According to DFT-HSE06, BaIrIn2 intermetallic [Cmcm] (r2SCAN structure, axes a < c < b) has a Sharvin conductance per unit area through the (111) plane of 0.402 ×10¹⁵ S/m². At the r2SCAN + SOC level, Pd2Zn intermetallic [Pnma] (r2SCAN structure, axes b < a < c) shows a Sharvin conductance per unit area through the (111) plane of 0.427 ×10¹⁵ S/m².